First-principles data

Q: What does DFT (PBEsol) give for tetragonal Ba<sub>2</sub>Al<sub>2</sub>O<sub>5</sub> (space group P4/mmm, #123) (under 20 GPa)?
A: The elastic constant C33 is 351.7 GPa, the elastic constant C44 is 113.9 GPa, the Poisson's ratio (Hill average) is 0.292, the longitudinal speed of sound in a polycrystal is 7.532 km/s, the transverse speed of sound in a polycrystal is 4.083 km/s and the elastic Debye temperature is 596.9 K.

Q: What does r2SCAN meta-GGA give for tetragonal TaPt<sub>6</sub>Ga (space group P4/mmm, #123)?
A: The elastic constant C33 is 345.9 GPa, the elastic constant C44 is 105.3 GPa, the Poisson's ratio (Hill average) is 0.334, the longitudinal speed of sound in a polycrystal is 4.436 km/s, the transverse speed of sound in a polycrystal is 2.216 km/s and the elastic Debye temperature is 297.9 K.